According to DFT-r2SCAN, a-Al2O3–ZrO2–TiO2–SrO (41.8 mol% Al2O3, 24.1 mol% ZrO2, 22.7 mol% TiO2, 11.3 mol% SrO) (remark: a learned potential made the glass) has an εs of 12.8.
At the DFT-r2SCAN level, a-Si0.82B0.18O1.27N0.42 (remark: a learned potential made the glass) shows an εs of 5.03.